Calculated properties

BF3 adsorbed on bare Cu2O(111), coverage 0.81 per nm², intact
functional: r2SCAN+rVV10
length of the shortest adsorbate-to-surface F-Cu bond: 1.94 Å
length of the shortest adsorbate-to-surface B-O bond: 1.51 Å
largest change in boron-fluorine bond length on adsorption: 0.194 Å

AlOF in amorphous form, reaction Al* + 3 F* + 3 SiH4(g) → Al vacancy + AlH3(g) + 3 SiH3F(g) at a top Al atom (originally bonded to 4 F and 2 O), on a reconstructed surface, cell area 1.39 nm²
functional: ωB97M-V//r2SCAN+rVV10
remark: r2SCAN+rVV10 missed its lab check on which materials etch; one site of one small amorphous model
energy of the overall reaction per atom removed: 7.14 eV